Simulation summary

Formula & Case & Method & Remark & Result \\
\hline
monoclinic (P21/c) ZrO2 with Ti on 12.5% of the cation sites & clamped to the polar phase's (111) plane at -2% biaxial strain, in its own lowest orientation, one quasi-random Zr28Ti4O64 cell & DFT (r2SCAN) & not checked against measurements; the monoclinic phase is strongly distorted & mean static permittivity (at fixed strain) 26.9; static permittivity normal to the film (at fixed strain, with its long axis at about 55° to the film's normal, its twofold axis at about 55° to the film's normal and the normal within its acute angle) 25.7; mean optical permittivity 5.03; lowest principal static permittivity (at fixed strain) 17.8; middle principal static permittivity (at fixed strain) 28.1; highest principal static permittivity (at fixed strain) 34.9 \\
polar orthorhombic (Pca21) Hf0.5Zr0.5O2 with Ca on 3.12% of the cation sites and compensating vacancies on 1.56% of the O sites & (001) film, +1% biaxial strain, one Zr16Hf15CaO63 SQS & DFT (r2SCAN) & not checked against measurements & mean static permittivity (at fixed strain) 24.9; static permittivity normal to the film (at fixed strain) 26.4; mean optical permittivity 4.80; static permittivity along the long axis a (at fixed strain) 21.2; static permittivity along b (at fixed strain) 27.1; static permittivity along the polar axis c (at fixed strain) 26.4 \\
orthorhombic (oIII, Pca2_1) Hf0.75Zr0.25O2 with 4.69% of its oxygen sites left vacant without charge compensation & fully relaxed, single Hf24Zr8O61 SQS & hybrid DFT (HSE06) & not checked against measurements & mean static permittivity (at fixed strain) 22.3; mean optical permittivity 5.09; static permittivity along the long axis a (at fixed strain) 19.3; static permittivity along b (at fixed strain) 23.8; static permittivity along the polar axis c (at fixed strain) 23.8 \\
cation–anion co-doped tetragonal ZrO2 (P42/nmc) with La on 3.12% of cation sites and Cl on 1.56% of anion sites & fully relaxed, single Zr31LaO63Cl SQS & DFT (PBEsol) & the same calculation in r2SCAN+rVV10 missed its lab check; the tetragonal cell is distorted, and is tetragonal only on average; functionals disagree widely & mean static permittivity (at fixed strain) 49.5; lowest principal static permittivity (at fixed strain) 22.2; middle principal static permittivity (at fixed strain) 53.7; highest principal static permittivity (at fixed strain) 72.6 \\